Computed values

PBEsol run on TiSi, (010) film, ~12 Å thick finished: mean density of states in a window of roughly ±0.2 eV centred on E_F = 0.695 states/eV per atom
PBEsol run on Ta2C, (10-10) film, roughly 8 Å in thickness, outermost Ta sites occupied by W finished: mean density of states in a window of roughly ±0.2 eV centred on E_F = 0.640 states/eV per atom
PBE run on rock salt TiC, (110) surface, 9.1 Å thick finished: mean density of states in a window of roughly ±0.2 eV centred on E_F = 0.391 states/eV per atom
PBEsol run on β-Sn finished: mean density of states in a window of roughly ±0.2 eV centred on E_F = 0.503 states/eV per atom, mean carrier speed at the Fermi energy = 12.39 10⁵ m/s
r2SCAN run on TiNiGa (P-62m) finished: mean density of states in a window of roughly ±0.2 eV centred on E_F = 0.543 states/eV per atom
r2SCAN run on Al5Cu4Ni (Cm) finished: mean density of states in a window of roughly ±0.2 eV centred on E_F = 0.227 states/eV per atom
r2SCAN run on Ni2LaGe2 (I4/mmm), (100) surface, 6.2 Å thick (remark: doubtful) finished: mean density of states in a window of roughly ±0.2 eV centred on E_F = 0.647 states/eV per atom
LDA run on MnP, (100) film, about 8 Å thick, with As for the outermost P finished: mean density of states in a window of roughly ±0.2 eV centred on E_F = 0.860 states/eV per atom, spin polarisation near the Fermi level = -6.52 %, largest atomic spin magnetic moment = 2.740 μ_B